When the (100) facet of tetragonal Cs2NiCl5 (cesium nickel chloride) in I4mm (10.8 Å film) is calculated with r2SCAN+rVV10, the largest spin moment on one atom is 0.862 μB.

We ran SOGGA on Au replacing Ni (Au_Ni) (site 3 of 3) in orthorhombic Co-Ni compound Co3Ni5 in Cmmm (1 in 20) (remark: doubtful: it includes the strain energy of another functional's geometry) and found that its substitution energy is 0.8 eV.